{"formula": "BaHI (barium hydride iodide)", "sg": "P4/nmm", "xc": "r2SCAN meta-GGA", "calculated density [g/cm³]": 5.01, "decomposition energy (negative if stable) [meV/atom]": -45, "cohesive energy of the solid [eV per atom]": 3.32, "experiment": "density = 4.8 g/cm³ (PbClF type, 298 K)"}